Computed values

Compound, Symmetry, Case, Theory, Remark, Result, experiment
Co3 Fe5, R-3m, "Ru_Fe (next to 5 Co and 3 Fe), 1 in every 20 substituted", GAM, -, density of electronic states g(E) within roughly 0.4 eV on either side of the Fermi level 0.501 states/eV per atom; near-E_F spin polarization -42.89 %; net spin magnetisation per cell 76.41 Bohr magnetons; maximum local spin moment 2.907 Bohr magnetons, -
HfAgGe2, P4/nmm, "Si substituting for Ge (next to 4 Ge and 4 Hf), 1 in 16", DFT (r2SCAN), -, substitution energy 0.01 eV, -
Ag1 Ga1 P2 Se6, P-31c, "freestanding sheet, 2L", HSE12, -, theoretical smallest direct gap 2.098 eV, "bulk Ag1 Ga1 P2 Se6 (α, orthorhombic, Pbca): band gap = 2.6 eV"
CrPt5, Cm, -, DFT (r2SCAN), -, density of electronic states g(E) within roughly 0.4 eV on either side of the Fermi level 1.117 states/eV per atom; near-E_F spin polarization 36.19 %; maximum local spin moment 3.071 Bohr magnetons, -
K3 O9 Ta2 Zr1, P-3m1, "neutral V_K (site 1 of 2), 45-atom supercell", DFT-PBEsol, -, density of electronic states g(E) within roughly 0.4 eV on either side of the Fermi level 0.448 states/eV per atom, -
Hf1 Pt2 Sc1 Sr1, I-4m2, -, hybrid DFT (HSE06), doubtful: it includes the strain energy of another functional's geometry, enthalpy of formation -0.98 eV/atom, -
Si9 Sn7, Cm, "neutral V_Sn (site 5 of 7), 48-atom cell, Si-rich growth conditions", r²SCAN+rVV10, doubtful: it includes the strain energy of another functional's geometry, defect formation enthalpy ΔH_f 1.08 eV, -
Au8 Ca3 Sn3, P-1, "neutral V_Ca (next to 11 Au and 5 Sn), 28 atoms per supercell, pure elements as reference", hybrid DFT (HSE06), doubtful: it includes the strain energy of another functional's geometry, defect formation enthalpy ΔH_f 3.13 eV, -